Q: What does RPBE//r2SCAN+rVV10 give for the removal of one surface atom as SiHCl2(g) on Si(110), each top Si atom capped by one H, after adsorption of 2.4 HCl nm⁻² (periodic surface cell, 1.25 nm² in area) (remark: not checked against measurements; a rebuilt layer, which a real surface needn't reach; an upper bound)?
A: The lowest-energy removal cost among the sites examined, any ligands taken off the surface is 2.68 eV.

Task: estimate the rev-vdW-DF2//r2SCAN+rVV10 result for the removal of one surface atom as Ru(g) on Ru(0001), with a quarter layer of O in hcp hollows (2×2), after adsorbing 4.0 Cl per nm² (1.01 nm² cell) (remark: not checked against measurements; a rebuilt layer, which a real surface needn't reach; an upper bound).
Answer: lowest-energy removal cost among the sites examined, any ligands taken off the surface 8.13 eV